ordered Sn0.1Ge0.3Si0.6 (Imm2), neutral oxygen at an interstitial site (O_i), 30-atom cell by HSE06 → calculated largest gap near E_F 0.683 eV, calculated energy of the lowest unoccupied state relative to the highest occupied state 0.683 eV
La4Cu3Bi8 (P-4m2), neutral Cu vacancy (site 1 of 3), 30-atom cell by PBEsol → D(E) averaged from about 0.4 eV below to about 0.4 eV above E_F 0.456 states/eV per atom
Ba2NbIrO6 (Fm-3m), barium-site bismuth (Bi_Ba), 1 in 8 by r2SCAN (remark: doubtful) → cell spin magnetic moment 0.997 μ_B
V5Sn (Cmmm), (100) surface, 8.7 Å film by r²SCAN+D3(BJ) → work function Φ 4.82 eV